DFT results

- Li2O2 in C2/m, F on O's site: HSE (remark: further charges may be stable) transition level above valence band (0/-1) 1.93 eV, transition level below conduction band (0/-1) 2.97 eV
- Mg₅(BO₃)₃F in Pnma, V_F center: HSE transition level above valence band (+1/0) 4.60 eV, transition level below conduction band (+1/0) 2.66 eV, transition level above valence band (0/-1) 5.55 eV, transition level below conduction band (0/-1) 1.71 eV